Calculated properties

We ran r²SCAN on Ga₃IrCe (Fmm2, No. 42) and found that its V/N is 19 A^3/atom.

When GaSbTa₂O₈ (P2, No. 3) is calculated with MACE-MPA-0 (machine-learned potential), the formation energy is -2.4 eV/atom.